Simulation summary

Within LDA, the (110) surface of NiCuTe [F-43m] (10.2 Å film) is found to have a work function of 4.92 eV.
The (001) facet of Mg2YGa4 [C2/c] (slab thickness = 8.6 Å) was studied in r2SCAN, where its work function equals 3.87 eV.
The (10-10) surface of Zr3PtNi2Zn3 [P-62m] (6.0 Å film) was studied in HSE06, where its work function equals 3.54 eV.
Within r2SCAN, a (110)-cut slab of ErZn (≈7 Å thick, Er → Y substitution at the outermost Er sites) is found to have a work function of 3.72 eV.
Within HSE06, the (110) facet of Y2ScAg [P4/mmm] (slab thickness = 9.9 Å) is found to have a work function of 2.87 eV.
The (001) surface of MgRhZn [I4/mmm] (6.8 Å film) was studied in LDA, where its work function equals 3.56 eV.
The (0001) facet of Rh2Pt [P-3m1] (slab thickness = 6.6 Å) was studied in TM, where its work function equals 5.19 eV.
The (110) surface of Ti2TaSn [P4/mmm] (4.8 Å film) was studied in r2SCAN, where its work function equals 4.63 eV.
The (001) facet of CoCu2 [P2/m] (slab thickness = 12.3 Å) was studied in PBEsol, where its work function equals 5.08 eV.
The (110) surface of TiFe2Si [Fm-3m] (4.0 Å film) was studied in r2SCAN+rVV10 (remark: doubtful), where its work function equals 4.08 eV.
The (110) facet of Ca2La3Ir2 [C2/m] (slab thickness = 3.7 Å) was studied in PBEsol, where its work function equals 2.63 eV.
Within HSE06, the (100) facet of Ta2Ru5As [Pbam] (slab thickness = 13.5 Å) is found to have a work function of 4.24 eV.